With r2SCAN+rVV10, we obtain for the hexagonal Sr(0001)/hexagonal C(0001) interface a work of interfacial separation of 0.965 J m⁻², a smallest cross-interface atomic separation of 2.91 angstrom and a ΔΦ (Sr relative to C) of -1.45 eV.
With r2SCAN, we obtain for the hafnium tantalum aluminum carbide Hf4Ta2AlC5 (space group P63/mmc, #194) a shear modulus of 175 GPa and a modulus of elasticity of 416 GPa.
With r2SCAN+rVV10, we obtain for the cubic Pt(110)/hexagonal NaO(10-10) interface a smallest cross-interface atomic separation of 1.93 angstrom and an interface dipole potential of 2.37 eV.
Calculations on the monoclinic MoTe2(001)/cubic Cs2ZrCl6(111) interface with r2SCAN+rVV10 (remark: this method failed a lab check: work of separation) yield a work of interfacial separation of 0.252 J m⁻².